Calculated properties

1. bare W(110) versus amorphous SiO2 with 4.1 OH per nm², initial uptake of tetrakis(ethylmethylamido)hafnium after the inhibitor acetic acid (100 Pa; a full layer wherever it stays), precursor at 10 Pa: transition-state theory on r²SCAN+rVV10 (no better than guessing on published processes) (remark: this method missed its lab check on sticking probabilities; first steps on ideal surfaces, not a film's selectivity; one patch of a glass that a learned potential made; the slab has a lower form; this approach missed its lab check on selectivity; uptake on SiO2 is rough; uptake on W(110) is rough) log10(R_W(110)/R_SiO2) for uptake at 150 °C -38.6, log10(R_W(110)/R_SiO2) for uptake at 250 °C -31.1